At the EAM (force field) level, Cu7Ag2NiPd2 in Pmm2 shows a volume of 13.4 Å³ per atom. According to DFT-PBEsol, SnCdGe2O7 in C2 ([100] axis strained uniaxially by +1%) has a volume of 13.0 Å³ per atom. According to DFT-r2SCAN, HfZrO3Se in Pmm2 has a volume of 16.1 Å³ per atom. According to DFT-PBEsol, ThCr2Si2-type Rh2BaAs2 has a volume of 20.9 Å³ per atom.